First-principles data

Si$_{0.5}$Ge$_{0.5}$(100)-(2×1) with one F per dimer atom, etch step (*Si)SiF3 + F(g) → *Si• + SiF4(g) (F• breaking the last Si-Si back bond; once the site has reacted with 2 F2), site with one Si initially bonded to three F (1.56, 1.59, 1.60 Å) and one Si (2.34 Å), cell area 1.22 nm² by r2SCAN+rVV10 (remark: not checked against measurements; its electronic state is in doubt; one random arrangement of the alloy) → energy of the adsorbed products relative to the separated reactants, before desorption -4.70 eV, E$_{des}$ of the gaseous product 0.58 eV
H/Ru(0001) (1 ML, fcc hollow), N atom (in C3H2CoNO4; bonded to H, O and Co, and to Ru of the surface) of reacted Co(CO)3(NO) (turned into C3HCoNO4 (with H from the slab, on H and Ru)), adsorption density 0.99 nm⁻² by RPBE ΔSCF on r2SCAN+rVV10 geometries (remark: its lab check passed, but had no case like this; other products may be lower) → binding energy E$_{b}$ of the nitrogen 1s level with respect to the Fermi energy after calibration to one experimental line 399.32 eV
amorphous GeO2, reaction Ge-O + HF → Ge-F + H-O of one molecule with one Ge-O bond, at one 1.73 Å bond picked for a low transition state, with the attacked Ge bonded to 4 O, and the leaving O to 2 Ge at an angle of 130° to the bond, with the molecule beside it, before it reacts by r2SCAN+rVV10 (remark: a learned potential made the glass) → distance between the attacked Ge and the leaving O 1.73 Å, distance between the attacked Ge and the F of the molecule 2.77 Å, internuclear distance r from the transferred H to the F of the attacking molecule 0.98 Å, separation between the departing oxygen and the hydrogen being transferred 2.28 Å
CuAl (C2/m, no. 12), (201) facet, outer planes as cut: AlCu/Al/Cu2/Cu at depths of 0.0/0.1/0.7/0.8 Å, axes: 12.1 × 4.1 × 6.9 Å by optB88-vdW//rev-vdW-DF2 (remark: not checked against measurements) → surface energy σ (at mid-range chemical potentials) 1.34 J m⁻²